Computed values

## MoSbF6 [P-3]
TASK results
remark: not the ground state
largest spin moment on one atom: 2.728 μB

## InMnOSe [P4/nmm, tetragonal]
HSE06 results
largest spin moment on one atom: 4.275 μB